First-principles data

At the r2SCAN+D3(BJ) level, Tl2O2ClBr (Pmm2) shows a formation enthalpy of -0.84 eV atom⁻¹.

According to DFT-LDA, a sheet of TaS5 (P21/m) (1 layer) (remark: doubtful: it includes the strain energy of another functional's geometry) has a formation enthalpy of -0.60 eV atom⁻¹.

At the r2SCAN+SOC level, Hf5C4N (Immm) (remark: doubtful: it includes the strain energy of another functional's geometry) shows a formation enthalpy of -1.35 eV atom⁻¹.

According to PET-OMat-S (machine-learned potential), SrCa5Zn6 (Cmmm) has a formation enthalpy of -0.23 eV atom⁻¹.

According to DFT (PBEsol), Ta3NbRu4 (I4/mmm) has a formation enthalpy of -0.26 eV atom⁻¹.

According to r2SCAN+rVV10, RuCo4Al5 (P4/mmm) (remark: doubtful: it includes the strain energy of another functional's geometry) has a formation enthalpy of -0.57 eV atom⁻¹.

According to HSE06+D3(BJ), a 2D sheet of Ti2STe3 (Pm) (1 layer) (remark: doubtful: it includes the strain energy of another functional's geometry) has a formation enthalpy of -0.82 eV atom⁻¹.

According to SevenNet-0+D3(BJ) (machine-learned potential), In4Ga4Se7Te (Pm) has a formation enthalpy of -0.49 eV atom⁻¹.

At the MS1 level, Ca2NbN3 (C2/c) shows a formation enthalpy of -1.21 eV atom⁻¹.

According to HSE06 hybrid DFT, Ga8Al3 (C2/m) (remark: doubtful: it includes the strain energy of another functional's geometry) has a formation enthalpy of 0.07 eV atom⁻¹.

According to r2SCAN+rVV10, NbPd4 (I4/m) has a formation enthalpy of -0.38 eV atom⁻¹.

At the SCAN level, a sheet of In3GaSe4 (remark: doubtful: it includes the strain energy of another functional's geometry) shows a formation enthalpy of -0.61 eV atom⁻¹.

According to PET-OMat-S (machine-learned potential), ZrTi2Ir (Ama2) has a formation enthalpy of -0.52 eV atom⁻¹.

At the r2SCAN meta-GGA level, Sc3InZn2N2 (Amm2) shows a formation enthalpy of -0.97 eV atom⁻¹.

According to vdW-DF-C09, Ca2LaCu4Ga2 (C2/m) (remark: doubtful: it includes the strain energy of another functional's geometry) has a formation enthalpy of -0.28 eV atom⁻¹.

According to r2SCAN+rVV10, TaRhCu4 (F-43m) has a formation enthalpy of -0.16 eV atom⁻¹.